First-principles data

Mn substituting for Si at the (114)[1-10] symmetric tilt grain boundary in C11b MoSi2, one solute atom per 0.81 nm²; DFT (r2SCAN) (remark: not checked against measurements); solute segregation energy to the energetically preferred site from a substitutional site in bulk MoSi2 (negative if bound): -1.58 eV
clean, distorted cubic TaN(100) surface, C atom (bonded to 2 H, O and C; one of 4 alike) of intact adsorbed Si(OEt)4, adsorption density 0.65 nm⁻²; RPBE ΔSCF on r2SCAN+rVV10 geometries (remark: not checked against measurements; the thin slab distorts; the surface is metastable, as it has a lower form; the slab is probably too thin, so it may be 0.4 eV off; the hole is probably overscreened in this small cell); core-level C 1s binding-energy shift (relative to C bonded to 2 H, O and C in gaseous Si(OEt)4, after adding the adsorbate-free surface's work function): -1.37 eV
bixbyite-type Y2O3(111) prehydroxylated with 3.1 OH/nm² in bridge sites, after uptake of 4.1 HCl/nm², removal of one surface atom as YCl3(g), periodic surface cell, 1.94 nm² in area; HSE06//r2SCAN+rVV10 (remark: not checked against measurements; a rebuilt layer, which a real surface needn't reach; an upper bound); E_rem, lowest value among the sites found, any ligands sourced from the surface: 6.01 eV
HfZrO4 in Pc, La on Zr's site next to N on O's site, polar orthorhombic phase, Hf and Zr in alternate (001) planes, charge +1, spin 1/2, on the O site with 2 Hf and 2 Zr at a mean 2.19 Å, about C1 symmetry, nucleus: Zr with 6 O at 1.97 to 2.25 Å and 1 N at 2.17 Å, 2.17 Å from the atom with the most spin; r2SCAN on HSE06 geometries (remark: the isotropic part is numerically unsure by about 3 MHz; the isotropic part lacks core polarization; in a test radical the isotropic part was over 25% off the all-electron value); a_iso(⁹¹Zr): 6.77 MHz
polar orthorhombic (Pca21) Hf0.5Zr0.5O2 with Y on 6.25% of the cation sites and Cl on 3.12% of the anion sites, σ = 0, single SQS configuration, Hf15Zr15Y2O62Cl2; r2SCAN+rVV10; mass density ρ: 7.971 g/cm³; ω_eff of the polar phonons: 298 cm⁻¹
Al-doped polar orthorhombic ZrO2 (Pca2₁) with Al on 12.5% of cation sites, compensating vacancies on 3.12% of O sites, and the dopants filling adjacent cation planes normal to b in turn, mechanically free, Zr28Al4O62 cell, lowest of the unconstrained pathways found for reversing the polarization of 32 formula units; r2SCAN+rVV10 (remark: the polar phase is strongly distorted); transition-state cell volume normalized per cation site: 33.20 Å³; computed E_g (at the transition state): 4.1 eV
α-aluminium oxide in R-3c, defect pair of Si incorporated on the Al sublattice and Cl incorporated on the O sublattice (Si_{Al}–Cl_{O}), charge -1, spin 1/2, about C1 symmetry, nucleus: Si with 3 O at 1.84 to 2.03 Å, part of the defect and with the most spin; PBEsol on HSE06 geometries; net unpaired spin inside the atomic Voronoi polyhedron: 0.520 electrons
conversion of adsorbed Ir(acac)3 into adsorbed Ir(acac)2 plus adsorbed acac on Ir(211) covered beforehand with 5.5 CH3 per nm², 1.82 nm² cell, acac: acetylacetonate; RPBE//rev-vdW-DF2 (remark: the reactant is unbound in this method, so this means little); transition-state energy relative to the adsorbed reactant: 2.95 eV
cobalt substituting for nickel at the Σ5 (310)[001] symmetric tilt grain boundary in fluorite NiSi2, solute on the Ni site 1.9 Å away from the interface plane, boundary area of 0.92 nm² per solute atom; DFT (r2SCAN) (remark: not checked against measurements); impurity segregation energy with respect to a substitutional lattice site in bulk NiSi2 (negative if bound): 0.20 eV
α-quartz SiO2 in P3221, As on Si's site next to Ga on Si's site, in its lowest form at each charge; DFT (r2SCAN) (remark: the pair may not be bound; its two charges lie on unlike sites or axes; not checked against measurements); (0/-2) defect level above the top of the valence band: 4.52 eV; pressure derivative of the (0/-2) level position above the valence-band maximum: 60 meV/GPa; d[E_C − ε(0/-2)]/dP: 33 meV/GPa
hexagonal titanium in P63/mmc, vacancy-mediated migration of Os, substitutional on the Ti site, paired with V_Ti; PBEsol on r2SCAN geometries (remark: not checked against measurements); solute–vacancy binding enthalpy at 0 K (positive when the pair is bound): 0.31 eV
Si3H8* → SiH3SiHSiH3* + H* on Si-terminated C54-TiSi2(111) with preadsorbed N(CH3)2 at 3.7 nm⁻², slab area 1.36 × 10⁻¹⁴ cm² per cell; rev-vdW-DF2 (remark: not checked against measurements; an adsorbed state may be short-lived; it may split as it lands; the surface itself rearranges; the layer rearranges into a higher form than its reference, and a lower one may exist); reaction energy with each species adsorbed separately: 0.00 eV
the reaction RuO(chd)* → Ru(chd)* + O* on Ru(10-15) precovered with 11.8 O per nm², 1.35 nm² cell, chd: 1,3-cyclohexadiene; r2SCAN+rVV10//rev-vdW-DF2 (remark: the same calculation in rev-vdW-DF2 missed its lab check on clean surfaces' barriers; the layer rearranges into a higher form than its reference, and a lower one may exist; an adsorbed state may be short-lived; the search may have missed a lower arrangement of the layer); transition-state energy relative to the adsorbed reactant: 0.08 eV
interstitial O near the interface of amorphous Al2O3 on amorphous InGaZn4O7, 6.4 Å into the amorphous InGaZn4O7 from interface 2, bonded to 3 In at charge 0, bonded to 3 In at charge -2; TASK (remark: one site in one model; a metastable level in HSE06; the defect moves or rebonds away from this site; its depth differs with its charge; the same calculation in HSE06 missed its lab check); ε(0/-1) − E_VBM, a-InGaZn4O7: 1.13 eV
reaction WOCl4* → WOCl3* + Cl* on Si-terminated tetragonal WSi2(112) precovered with 3.2 N(CH3)2 per nm², slab area 1.24 × 10⁻¹⁴ cm² per cell; harmonic transition-state theory on RPBE//rev-vdW-DF2 (remark: the layer rearranges into a higher form than its reference, and a lower one may exist; may be too fast, as any rise to the separated fragments isn't counted; the reactant is unbound in this method, so this means little); log10 k_fwd (s⁻¹) at 200 °C: 1.9; log10 k_fwd (s⁻¹) at 300 °C: 3.8; log10 k_fwd (s⁻¹) at 400 °C: 5.1
6-cation-layer CeO2(111) slab (fluorite, Fm-3m) in vacuum, 1×2 cell, bare, 1 Hf_Ce per 102 Å² cell, dopants in the outermost cation layer; one-shot HSE06 on r2SCAN+rVV10 orbitals and geometries (remark: not checked against measurements; one-shot gaps come out too wide in this compound; the k-mesh can miss a band edge); electron affinity E_ea of the film face nearer the dopant atoms: 2.79 eV; electron affinity (E_vac − E_C), far face: 2.76 eV; computed E_g (counting any surface states): 4.2 eV